We ran r²SCAN on HfC [Fm-3m, no. 225] and found that its E_f is -1.2 eV atom⁻¹. In experiments on it, the formation enthalpy is -230.3 kJ/mol (B1, 298 K).
When an O atom (bonded to 2 In and 1 Ga; 2.72 Å from the defect) at an O vacancy (charge +2; the missing O was bonded to 1 In and 2 Ga; nearest metals Ga at 2.1 Å, In at 2.4 Å, Ga at 2.5 Å, Ga at 3.2 Å and Ga at 3.4 Å) in non-crystalline In–Ga–Zn oxide with [In]:[Ga]:[Zn] = 1:2:1 is calculated with r²SCAN (remark: not checked against measurements; a learned potential made the glass; without the cell's charged background, about 0.2 eV higher per unit of positive charge; with the core hole its sign may differ), the O 1s XPS binding energy shift (initial-state approximation) referenced to the mean of all O sites in the defect-free film is -0.04 eV and the O 1s binding energy shift in the initial-state approximation, relative to the same atom without the defect is 0.51 eV.
We ran HSE on Nb on Si's site in alpha-quartz SiO2 [P3221] (remark: a further charge may be stable; this method missed its lab check) and found that its maximum stable charge state is 1 e.
We ran r²SCAN on the 10 O atoms (those within 4 Å of the defect) at interstitial H (charge -1; as H on metal; nearest metals In at 1.9 Å, In at 2.3 Å, Zn at 2.6 Å, Zn at 2.9 Å and In at 3.2 Å) in a-InZnO (In:Zn = 5:1) (remark: not checked against measurements; a learned potential made the glass; usually not the lowest form at this charge; without the cell's charged background, about 0.2 eV higher per unit of positive charge) and found that its average defect-induced change in the initial-state O 1s binding energy of the same atoms is -0.05 eV.
We ran RPBE//rev-vdW-DF2 on the surface reaction CH3N(C)CH2C_ads → CH3N(C)CHC_ads + H_ads on single-crystal Ni(111) and found that its activation energy from the adsorbed reactant is 1.13 eV.
When the gas-phase oxidative insertion of Rh(Me-amd)(CO) into H2O to form RhH(Me-amd)(OH)(CO) (Me-amd: N,N'-dimethylacetamidinate) is calculated with ωB97X-D3(BJ), the net atomic charge of Rh in the product from Hirshfeld population analysis is 0.43 e.
When lone Bi atom on a substrate-free pristine 1T-PtS2 single layer (where it lands, in a periodic sheet of 48 atoms) is calculated with HSE06+rVV10 on r²SCAN+rVV10 geometries, the highest occupied level relative to vacuum on the atom side is -5.59 eV and the LUMO level, with the atom-side vacuum level as zero is -4.60 eV.
When Si on O's site in Cu2O [Pn-3m] is calculated with G₀W₀@r²SCAN + r²SCAN relaxation energies (remark: spin-orbit coupling matters here, and is left out; a charge may not be stable; the carriers probably lie mostly on the host's atoms; not converged with the cell's size; not checked against measurements), the (-1/0) defect level above the top of the valence band is 1.23 eV and the (-2/-1) defect level above the top of the valence band is 1.52 eV.
We ran PBE0-D3(BJ) on r²SCAN+rVV10 geometries on the reaction Ge-O + H2O → Ge-OH + H-O of one molecule with one Ge-O bond in non-crystalline GeO2 (at one 1.76 Å bond picked as typical, with the attacked Ge bonded to 4 O, and the leaving O to 2 Ge at an angle of 126° to the bond) (remark: the same calculation in r2SCAN+rVV10 missed its lab check on reaction energies; a learned potential made the glass; other bonds change too) and found that its Δ_rE relative to the infinitely separated molecule and glass, negative if exoergic is 0.11 eV.
When an O atom (bonded to 2 Al at 1.75 to 1.81 Å and 1 Zr at 2.11 Å; 2.2 Å from the defect's centre; 1.2 Å into the amorphous Al2O3 from the interface) at interstitial H (charge -1; 0.1 Å into the amorphous Al2O3 from the interface) in a stack of amorphous ZrO2 on amorphous Al2O3 is calculated with PBEsol ΔSCF on HSE06 geometries (remark: atoms' shifts narrowly missed their lab check; one small model of the interface; includes this model's interface dipole), the O 1s binding energy shift relative to the average inside the defect-free amorphous ZrO2 is 0.17 eV, the O 1s initial-state shift with respect to the average binding energy in the interior of the amorphous ZrO2 without the defect is -0.64 eV and the screening contribution to the O 1s binding-energy shift with respect to the average inside the a-ZrO2 without the defect is 0.81 eV.
When a pair of neutral Pt and Hg atoms in vacuum (lowest electronic state found, relative to the separate atoms) is calculated with scalar-relativistic PBE0 (remark: not checked against measurements), the energy relative to the separated atoms at R = 1 Å is 361.3 eV and the energy relative to the separated atoms at R = 1.1 Å is 231.8 eV.
When arsenic on the indium site (AsIn) in GaInZnO4 [R3m, no. 160] (ordered model, neutral, 1e20 defects/cm³) is calculated with r²SCAN + T-matrix and Boltzmann transport (remark: this method missed its lab check; the real, disordered material conducts heat much less well), the mean phonon-defect scattering rate at 0.5 THz (mass perturbation only) is 0.0018 ns⁻¹, the mean phonon-defect scattering rate at 1 THz (mass perturbation only) is 0.028 ns⁻¹, the mean phonon-defect scattering rate at 1.5 THz (mass perturbation only) is 0.15 ns⁻¹, the mean phonon-defect scattering rate at 2 THz (mass perturbation only) is 0.40 ns⁻¹, the mean phonon-defect scattering rate at 3 THz (mass perturbation only) is 11 ns⁻¹ and the mean phonon-defect scattering rate at 4 THz (mass perturbation only) is 9.1 ns⁻¹.
We ran LDA on wurtzite AlN with B on 4.17% of the cation sites ((0001) film at 0% biaxial strain, one quasi-random Al46B2N48 cell, single domain) (remark: the same calculation in r2SCAN+rVV10 missed its lab check) and found that its out-of-plane d33,f of a substrate-clamped film is 4.27 pm/V.
We ran r²SCAN on r²SCAN+rVV10 geometries on an isolated slab with 8 metal-atom layers built from bulk P42/nmc Hf0.5Zr0.5O2 in the (100) orientation (indexed on a 3.6 × 3.6 × 5.2 Å cell, Hf and Zr in alternate planes, 1×2 cell, bare) (remark: not checked against measurements) and found that its energy of the parent bulk crystal relative to the bulk monoclinic (P21/c) phase is 113.7 meV per cation.
When the aqueous cleavage of the Ge-O bond of Ge(GeH3)3-OGeH3 (a cluster model of germanium's native oxide) by water (3 further explicit waters, in pure water, direct path with no adduct) is calculated with PBE0-D3(BJ)/SMD//B3LYP-D4 (remark: this method missed its lab check; the change with temperature is unreliable), the log10 of the per-bond transition state theory rate in s⁻¹ at 80 °C in pure H2O is -3.5 and the log10 of the per-bond transition state theory rate in s⁻¹ at 160 °C in pure H2O is -2.1.
When interstitial hydrogen at a coherent (112) twin boundary in Mo [Im-3m, no. 229] is calculated with r²SCAN, the hydrogen Bader net charge at the most energetically favourable site within the fault is -0.49 e, the nearest-neighbour distance of H at the lowest-energy site in the fault is 1.952 angstrom, the Bader charge of H far from the fault is -0.56 e, the shortest interatomic distance to H at a site far from the fault is 1.834 angstrom and the relaxation volume Ω_rel in the bulk-like region distant from the fault is 3.0 Å3.
We ran r²SCAN on Cu [Fm-3m, no. 225] (in tension along [100], other stresses relaxed) (remark: past the first instability in r2SCAN) and found that its elastic strain energy per atom under a tensile strain of 25% is 211.3 meV per atom, its elastic strain energy per atom under a tensile strain of 25.6% is 220.8 meV per atom, its elastic strain energy per atom under a tensile strain of 26.2% is 230.8 meV per atom, its elastic strain energy per atom under a tensile strain of 27.5% is 250.9 meV per atom, its elastic strain energy per atom under a tensile strain of 30% is 292.3 meV per atom and its elastic strain energy per atom under a tensile strain of 32.5% is 334.9 meV per atom.
We ran scalar-relativistic Hartree-Fock on a free neutral Zr atom (lowest spin-unrestricted state found) and found that its net number of unpaired spins is 2.
We ran HSE on lithium diffusing interstitially in 3C-SiC (path: the lowest for long-range travel, charge +1) (remark: not checked against measurements) and found that its migration energy is 2.02 eV, its ΔV_m (> 0 if the migration barrier rises under compression) is 1.5 Å3, its strain derivative of the migration barrier for biaxial strain in the (001) plane (tensile positive) is -30 meV/%, its minimum strain derivative of the migration barrier over orientations, uniaxial stress along [110] (tensile strain positive) is -46 meV/% and its maximum strain derivative of the migration barrier over orientations, uniaxial stress along [110] (tensile strain positive) is 14 meV/%.
When a defect pair of substitutional tin and fluorine in an interstitial position (Sn_{Si}–F_{i}) in diamond cubic Si [Fd-3m, no. 227] (charge 0, spin 1/2, about Cs symmetry, nucleus: Si with 4 Si at 2.33 to 2.37 Å, 3.22 Å from the atom with the most spin, mean of 2 alike) is calculated with PBEsol on HSE06 geometries (remark: this charge is never the stable one; probably depends on the cell's size; the isotropic part lacks core polarization), the ²⁹Si a_iso is -22.0 MHz and the anisotropic part b of the silicon-29 hyperfine interaction (where A∥ = a + 2b) is 0.10 MHz.
When CO2 adsorbed on the Ru (10-11) facet is calculated with optB88-vdW//rev-vdW-DF2 (remark: the same calculation in rev-vdW-DF2 missed its lab check on binding energies), the G_ads (harmonic), 10 Pa, 200 °C is 0.38 eV, the G_ads (harmonic), 10 Pa, 300 °C is 0.63 eV and the G_ads (harmonic), 10 Pa, 400 °C is 0.87 eV.
When cyclo[CCCH2CH2CCHCHCH2]* + * → cyclo[CCCH2CHCCHCHCH2]* + H* over Rh(211) is calculated with RPBE//rev-vdW-DF2 (remark: not checked against measurements), the reaction energy relative to isolated adsorbed species, without coadsorbate interactions is -0.01 eV.
When TaCl5 on bare alpha-Al2O3(0001) (coverage 0.73 per nm², intact) is calculated with HSE06-D3//r²SCAN+rVV10 (remark: not checked against measurements), the adsorption energy (negative if bound) is -3.32 eV.
When the gas-phase dissociative electron attachment e⁻ + BMe(OtBu) → B(OtBu) + CH3⁻ is calculated with ωB97M-V//ωB97X-D3(BJ) (remark: not checked against measurements), the 0 K thermochemical limit for the reaction is 2.17 eV.
When a defect pair of antisite nitrogen on the oxygen sublattice and antisite oxygen on the nitrogen sublattice (NO–ON) in sinoite (Si2N2O) (charge -2, C1 symmetry, atom: the defect's O, with 2 Si as neighbours) is calculated with HSE06 at r²SCAN's lattice (remark: the structure may be metastable in r2SCAN), the ω_E (stiffest axis, all other atoms clamped) is 604 cm^-1.
We ran scalar-relativistic ωB97M-V on a pair of neutral Co and Bi atoms in vacuum (lowest electronic state found, classical scattering by the repulsive part of the potential, by centre-of-mass energy) (remark: not checked against measurements) and found that its diffusion cross section at 100 eV is 4.78 Å², its diffusion cross section at 300 eV is 3.06 Å², its diffusion cross section at 1000 eV is 1.70 Å² and its diffusion cross section at 3000 eV is 0.939 Å².
We ran r²SCAN+rVV10//rev-vdW-DF2 on the Al(CH3CH(CH2)CH3)Cl fragment adsorbed on the aluminum-terminated (100) surface of RuAl (remark: the same calculation in rev-vdW-DF2 missed its lab check) and found that its formation energy referenced to solid Al and gas-phase CH4, HCl and H2 is 0.75 eV.
When molybdenum in an interstitial position (Mo_{i}) in monoclinic HfO2 (charge +2, spin 1, about Ci symmetry, nucleus: Hf with 7 O at 2.05 to 2.30 Å and 1 Mo at 2.56 Å, 2.56 Å from the atom with the most spin, mean of 2 alike) is calculated with PBEsol on HSE06 geometries (remark: the ground state is unsure), the spin-up minus spin-down electron count in the atom's Voronoi cell is -0.009 electrons.
We ran r²SCAN on an O atom (bonded to 2 In and 2 Zn; to 3 In and 2 Zn without the defect; 2.70 Å from the defect) at an O vacancy holding two H (charge 0; as two H on metals; the missing O was bonded to 3 In and 1 Zn; nearest metals In at 2.0 Å, In at 2.5 Å, Zn at 2.5 Å, In at 2.7 Å and In at 2.8 Å) in amorphous In-Ga-Zn oxide (In:Ga:Zn = 5:1:3) (remark: not checked against measurements; a learned potential made the glass; includes a lasting rearrangement of the glass; with the core hole its sign may differ) and found that its O 1s XPS binding energy shift (initial-state approximation) referenced to the mean of all O sites in the defect-free film is 0.21 eV and its O 1s binding energy shift in the initial-state approximation, relative to the same atom without the defect is 0.38 eV.
When the reaction Al(C2H5)3* → Al(C2H5)2* + C2H5* on Al/Rh-terminated RhAl(110) is calculated with harmonic transition-state theory on optB88-vdW//rev-vdW-DF2 (remark: the same calculation in rev-vdW-DF2 missed its lab check on barriers), the log10(k_f/s⁻¹) at 200 °C is 9.5, the log10(k_f/s⁻¹) at 300 °C is 10.0, the log10(k_f/s⁻¹) at 400 °C is 10.4, the log10(k_rev/s⁻¹) at 300 °C, per site at unit coverages is 8.7 and the log10 of the reactive sticking coefficient at 300 °C is 0.0.
We ran PBEsol + dilute-defect thermodynamics on Si on Mo's site in Mo5Si3 [I4/mcm] (site of multiplicity 4 and symmetry -42m) (remark: not checked against measurements) and found that its effective defect formation energy E_f,eff from the local Arrhenius slope of concentration at 300 °C, stoichiometric compound is 1.38 eV, its effective formation energy at 300 °C with 0.2 at.% excess Mo is 2.70 eV and its effective formation energy at 300 °C with 0.2 at.% excess Si is 0.00 eV.
We ran r²SCAN-D4//ωB97X-D3(BJ) on the gas-phase dissociative electron attachment e⁻ + As(iPr)Cl2 → AsCl2 + iPr⁻ (remark: not checked against measurements) and found that its 0 K thermochemical limit for the reaction is 2.66 eV.